First-principles data

amorphous InGaZnO4 quenched at 270 K/ps, O atom (neighbours Ga at 1.82 Å (which has 4 O), Zn at 1.92 Å (4 O), In at 2.06 Å (6 O); 2.37 Å from the defect) at interstitial H (charge 0; as H on metal; nearest metals Zn at 1.7 Å, Ga at 2.4 Å, Zn at 2.5 Å, Ga at 2.8 Å and In at 3.0 Å) | HSE06 on r2SCAN geometries (remark: a learned potential made the glass; the structure isn't a minimum in HSE06; this form is never the stable one in HSE06) | l = 0 component of the spin population in the atom's PAW augmentation sphere: 0.005 electrons | on-site p spin magnetisation within the PAW radius: 0.134 electrons
Co(iPr-amd)2 adsorbed on Co/Si-terminated CoSi2(110), iPr-amd: N,N'-diisopropylacetamidinate | r2SCAN+rVV10//rev-vdW-DF2 (remark: the same calculation in rev-vdW-DF2 missed its lab check; may be bound too weakly, as this method favours another spin) | adsorption energy E_ads (negative = bound): -2.38 eV | formation energy relative to Co(s), CH4(g), NH3(g) and H2(g): 14.19 eV
trinickel silicide (space group Pm-3m), oxygen in an interstitial position, p(H2O) = p(H2) = 1 bar, assuming no compound formation | r2SCAN (remark: not checked against measurements) | log10 of the oxygen solubility (atoms per host atom) at 100 °C: -46.9 | log10 of the oxygen solubility (atoms per host atom) at 400 °C: -27.0 | log10 of the oxygen solubility (atoms per host atom) at 800 °C: -17.6
H at the Σ13 (431)[-111] symmetric tilt grain boundary in bcc Mo, interstitial, 0.99 solute atoms per nm² | LAK + Landauer transport (remark: the same calculation in r2SCAN missed its lab check on pure metals' clean boundaries; may not be converged) | excess specific resistance relative to the clean boundary: -0.021 fΩ m² | resistance-area product: 0.841 fΩ m² | mean probability of electron backscattering at the interface: 49.0 % | Landauer–Büttiker conductance per unit area: 0.5818 ×10¹⁵ S/m²
cubic BAs (space group F-43m), interstitial N | r2SCAN | Q_Bader(N), q = +1: -1.90 e | Q_Bader(N), q = 0: -2.08 e | Q_Bader(N), q = -1: -1.80 e
gaseous GeCl2(PMe3), name: dichloro(trimethylphosphine)germanium | ωB97X-D3(BJ) | Hirshfeld atomic charge of Ge: 0.14 e | net charge on each Cl atom from Hirshfeld population analysis: -0.26 e | Hirshfeld charge on the trimethylphosphine ligand: 0.38 e
bilayer of H-WSTe (Te-W-S from the bottom) on WSe2 in AbA BcB stacking, atomic planes listed from the bottom, A/B/C for anions, layers strained to share one in-plane unit cell | LDA (remark: not checked against measurements) | calculated electronic band gap: 1.0 eV
O adatom on free-standing monolayer h-BN | r2SCAN+rVV10 + spin-orbit coupling (remark: the conduction band edge is a weakly bound state; such values missed their lab check) | (0/+) thermodynamic transition level below the conduction band edge: 7.01 eV | (-/0) thermodynamic transition level below the conduction band edge: 2.63 eV | (2-/-) thermodynamic transition level below the conduction band edge: -0.55 eV